{"formula": "GeSn2", "sg": "P3m1, No. 156", "case": "+1.5% uniaxial strain along [0001]", "xc": "r2SCAN meta-GGA", "average transverse strain [%]": -0.322}
{"formula": "Fe5Ga", "sg": "C2/m", "case": "+1.6% uniaxial strain along [010]", "xc": "PET-OMat-S (machine-learned potential)", "remark": "without LO-TO splitting", "top zone-centre optical mode [cm⁻¹]": 308}
{"formula": "Na4OBrI", "sg": "I4mm", "xc": "r2SCAN meta-GGA", "remark": "doubtful", "hole effective mass (harmonic mean over directions) [mₑ]": 2.454}
{"formula": "Ag7TaO6", "sg": "R3, No. 146", "xc": "GGA-PBEsol", "hole effective mass (harmonic mean over directions) [mₑ]": 1.668}